{"formula": "amorphous form of InGaZnO4", "case": "In atom (bonded to 5 O at 2.05 to 2.18 Å), quenched sample no. 5, free of defects", "xc": "LAK on r2SCAN geometries", "remark": "such values missed their lab check, which had only other elements; a learned potential made the glass", "¹¹⁵In quadrupolar coupling constant C_Q [MHz]": -97}